First-principles data

## one Cl2 molecule on free-standing monolayer h-BN with a 16-atom hole (four rings, fused as in pyrene) whose 10 rim atoms each carry one H, the relaxed defect's two sides differ, and one is called the upper, dissociated
HSE06-D3(BJ) on r²SCAN+rVV10 geometries results
remark: bonds of the sheet break open; the molecule pulls one of the sheet's atoms from its place; HCl comes free of the sheet; one such state, which may not be the lowest
computed band gap at Γ for a periodic sheet of 122 atoms: 5.54 eV